Simulation summary

Q: What does HSE06 give for SrLiCuO2 in P-4m2 (periodic 2/2 multilayer)?
A: The mean electron effective mass is 0.45 electron masses.